Calculated properties

crystal, space group, method, remark, result
NiAs-type scandium monotelluride, -, MACE-MPA-0 (machine-learned potential), without LO-TO splitting, highest zone-center phonon frequency 181 cm⁻¹
YFe2Zn, "R3m, #160", r²SCAN, doubtful, lowest optical phonon at the zone centre (negative if imaginary) 94.27 cm⁻¹
MgSc2Ti, "P4/mmm, #123", MACE-MPA-0 (machine-learned potential), doubtful: it relaxed to a cell whose proportions differ from the given one's by over 8%, elastic constant C44 51.78 GPa; Poisson's ratio (Hill average) 0.254; longitudinal speed of sound in a polycrystal 5.762 km/s; transverse speed of sound in a polycrystal 3.309 km/s; elastic Debye temperature 390.3 K
MgHg3S4, P3m1, vdW-DF-cx, -, mean electron effective mass 0.05 electron masses